First-principles data

Formula & Symmetry & Case & Functional & Remark & log10 of the vacancy concentration per host atom required to trap 50% of the H at 100 °C & log10 of the vacancy concentration per host atom required to trap 50% of the H at 400 °C & log10 of the vacancy concentration per host atom required to trap 50% of the H at 800 °C \\
\hline
pentatitanium trisilicide & P63/mcm, No. 193 & H at a vacancy trap on the Si sublattice & r2SCAN+rVV10 on rescaled r2SCAN geometries & not checked against measurements & -5.7 & -3.6 & -2.6 \\
NbSi2 & P6222 & H trapped at a vacancy of Nb & r2SCAN+rVV10 on rescaled r2SCAN geometries & not checked against measurements & -7.8 & -4.7 & -3.3 \\